formula & symmetry & method & net spin moment [μ_B/atom] \\
\hline
monoclinic titanium tin oxide TiSn2O6 & Cm & r2SCAN meta-GGA & 0.0 \\